Calculated properties

crystal  symmetry  case  functional  remark  result
tetragonal Ba$_3$SiO$_5$  I4/mcm  Sr replacing Ba (8-fold site), on 1 of 12 sublattice sites  LDA  -  calculated largest gap near E$_F$ 3.407 eV; calculated energy gap between occupied and unoccupied states 3.407 eV
orthorhombic In$_3$As$_2$Sb  Cmc2$_1$  (110) surface, thickness t = 13.0 Å  GGA-PBEsol  -  electron affinity 4.16 eV
orthorhombic Y$_2$Pt$_3$Pd$_3$  Pmmm  Ag replacing Pt (site 3 of 3), on 1 of 12 sublattice sites  GGA-PBEsol  -  electronic DOS in a window of about ±0.4 eV centered on the Fermi energy 0.598 states/eV per atom
cubic TaCr$_2$  Fd-3m  Cu replacing Ta, on 1 of 8 sublattice sites  r²SCAN  -  substitution energy 1.70 eV
Ca3InN3  Cmcm  (001) surface, 12.5 Å film  vdW-DF-C09  doubtful: it includes the strain energy of another functional's geometry  surface formation energy 0.89 J m-2
Sn3GeSSe7  Cm  -  r²SCAN  -  calculated VBM–CBM gap 0.73 eV
cubic AuCr$_4$GaS$_8$  F-43m  Cd replacing Au, on 1 of 4 sublattice sites  HSE06  not the ground state  electronic DOS in a window of about ±0.4 eV centered on the Fermi energy 0.059 states/eV per atom; net spin magnetisation per cell 47 μB; highest spin moment of any atom 2.896 μB
pyrite-type MgO$_2$  -  Nb replacing Mg, on 1 of 8 sublattice sites  r²SCAN  -  net spin magnetisation per cell 3 μB; highest spin moment of any atom 0.673 μB
tetragonal YZrAs  P4/nmm  (100) surface, thickness t = 10.2 Å  vdW-DF-cx  doubtful: it includes the strain energy of another functional's geometry  surface formation energy 1.69 J m-2
monoclinic Ga$_8$PAs$_4$Sb$_3$  Cm  neutral Sb-on-As antisite (site 2 of 4), supercell size: 32 atoms  HSE06  -  calculated largest gap near E$_F$ 0.786 eV; calculated energy gap between occupied and unoccupied states 0.786 eV
Si$_2$Se  -  two-dimensional crystal  r²SCAN  -  ionization potential 4.92 eV
tetragonal TiAu$_2$Cu  P4/mmm  -  r²SCAN  -  formation energy -0.29 eV atom⁻¹
ScZnIn$_2$  -  (001) thin film, ~7 Å thick ({0001} of the parent hexagonal lattice), outermost In replaced by Mg  HSE06  -  electronic DOS in a window of about ±0.2 eV centered on the Fermi energy 0.530 states/eV per atom
monoclinic MgV$_2$O$_6$  C2/m  Nb replacing vanadium, on 1 of 12 sublattice sites  HISS  doubtful: a label or description may not fit the structure that was computed  calculated largest gap near E$_F$ 4.910 eV; calculated energy gap between occupied and unoccupied states 4.910 eV
tetragonal HfNi$_2$Cu  I4/mmm  -  mBEEF  doubtful: it includes the strain energy of another functional's geometry  formation energy -0.39 eV atom⁻¹
LaCu4Ga6  P-6m2  -  HISS  -  electronic DOS in a window of about ±0.4 eV centered on the Fermi energy 0.255 states/eV per atom
Mo3WReS9Te  Cm  -  HSEsol  -  electronic DOS in a window of about ±0.4 eV centered on the Fermi energy 0.230 states/eV per atom; spin polarization near the Fermi level 13.65 %; highest spin moment of any atom 0.584 μB
In2SSeTe  Cm  -  HSE06+D3(BJ)  -  calculated VBM–CBM gap 0.00 eV
L12 YPd3  Pm-3m  (111) surface, 4.7 Å film  GGA-PBEsol  -  electronic DOS in a window of about ±0.2 eV centered on the Fermi energy 0.536 states/eV per atom
trigonal Mg$_2$Cd$_4$S$_3$Se$_3$  P3m1  neutral Se vacancy (next to 1 Cd and 3 Mg), pure-element reservoirs, 48-atom supercell  optB86b-vdW  doubtful: it includes the strain energy of another functional's geometry  formation energy 3.27 eV
tetragonal TaRu$_2$  I4$_1$/amd  (101) surface, thickness t = 7.6 Å  r²SCAN  -  calculated VBM–CBM gap 0.00 eV
tetragonal BaMgPF  P4/nmm  (101) surface, thickness t = 7.8 Å  PET-MAD-S 1.6 (machine-learned potential)  -  surface formation energy 0.79 J m-2
hexagonal UCuGe  P-6m2  (11-20) surface, thickness t = 6.1 Å  HSE06  -  work function 3.89 eV
trigonal Sc$_2$Ir$_3$Zn  P-3m1  -  GGA-PBEsol  without LO-TO splitting  highest phonon wavenumber at q = 0 (without LO–TO splitting) 292 1/cm